DFT results

| Crystal | Space group | System | Functional | Remark | Result |
|---|---|---|---|---|---|
| AuAgCuIn3 | C2/m | (110) surface, 4.7 Å film | GAM | doubtful | N(E) within ~0.2 eV of EF 0.425 states/eV per atom |
| CeSn | P63/mmc | - | r2SCAN | doubtful | N(E) within ~0.2 eV of EF 4.620 states/eV per atom |
| ScCr2Te4 | C2/m | (001) face, 12.2-Å-thick slab | PBEsol | - | N(E) within ~0.2 eV of EF 0.574 states/eV per atom; spin polarisation near the Fermi level 57.46 %; highest spin magnetic moment among all atomic sites 3.443 μB |
| ScRuIn | - | (10-10) film, about 11 Å thick (on the ordered crystal's own axes), with Si for the outermost In | HSE06 | - | N(E) within ~0.2 eV of EF 0.477 states/eV per atom |
| Rh2Pt | P-3m1 | (0001) face, 19.9-Å-thick slab | WC | - | N(E) within ~0.2 eV of EF 1.700 states/eV per atom |
| BaAu2InSn | I-4m2 | (100) face, 6.9-Å-thick slab | HSEsol | doubtful | N(E) within ~0.2 eV of EF 0.423 states/eV per atom |
| Mg7Pd2Ag | P3m1 | - | r2SCAN | - | N(E) within ~0.2 eV of EF 0.388 states/eV per atom |
| Nb2MoCo | Fm-3m | - | rev-vdW-DF2 | - | N(E) within ~0.2 eV of EF 0.823 states/eV per atom; ⟨vF⟩ 3.294 10⁵ m/s; spin polarisation near the Fermi level 33.71 %; highest spin magnetic moment among all atomic sites 0.970 μB |
| LaCoGe2 | Cmcm | (001) face, 10.5-Å-thick slab | r2SCAN | - | N(E) within ~0.2 eV of EF 0.496 states/eV per atom; spin polarisation near the Fermi level -19.98 %; highest spin magnetic moment among all atomic sites 1.846 μB |
| Nb3W4Mo4 | C2/m | (110) surface, 8.9 Å film | vdW-DF2 | - | N(E) within ~0.2 eV of EF 0.819 states/eV per atom |
| Ca2MnBiO6 | C2/m | (010) face, 8.3-Å-thick slab | r2SCAN | not the ground state | N(E) within ~0.2 eV of EF 0.132 states/eV per atom; spin polarisation near the Fermi level 100 %; highest spin magnetic moment among all atomic sites 2.768 μB |
| Y6GeTe3Se2 | C2/m | (010) face, 6.2-Å-thick slab | HSE06 | - | N(E) within ~0.2 eV of EF 0.358 states/eV per atom |